[a fit to the RPA's screening (on r2SCAN's bands)] Be1 Na6 O4 in P63mc: screening wavenumber = 1.27 Å⁻¹
[a fit to the RPA's screening (on r2SCAN's bands)] Al1 Be2 Cu1 Te4 in I-4: screening wavenumber = 1.20 Å⁻¹
[a fit to the RPA's screening (on r2SCAN's bands)] Al6 Ba4 Hg1 O14 in I-42m: screening wavenumber = 1.29 Å⁻¹
[a fit to the RPA's screening (on r2SCAN's bands)] S5 Se1 Zr3 in P31m: screening wavenumber = 1.27 Å⁻¹
[a fit to the RPA's screening (on r2SCAN's bands)] B1 Be2 Cu1 S4 in I-42m: screening wavenumber = 1.36 Å⁻¹
[a fit to the RPA's screening (on r2SCAN's bands)] Ni3 O16 Zn10 in C2/m: screening wavenumber = 1.38 Å⁻¹
[a fit to the RPA's screening (on r2SCAN's bands)] As3 P1 Si2 Zn2 in C2: screening wavenumber = 1.23 Å⁻¹
[a fit to the RPA's screening (on r2SCAN's bands)] S6 Sn4 Ti1 in Cc: screening wavenumber = 1.18 Å⁻¹
[a fit to the RPA's screening (on r2SCAN's bands)] Sr2Sn2V4WMoO22 in P1: screening wavenumber = 1.32 Å⁻¹
[a fit to the RPA's screening (on r2SCAN's bands)] lithium strontium vanadate in I-4: screening wavenumber = 1.37 Å⁻¹
[a fit to the RPA's screening (on r2SCAN's bands)] O4 Ra2 Si1 in P-3m1: screening wavenumber = 1.36 Å⁻¹
[a fit to the RPA's screening (on r2SCAN's bands)] Ga1 Ge1 N3 Zn1 in Cm: screening wavenumber = 1.43 Å⁻¹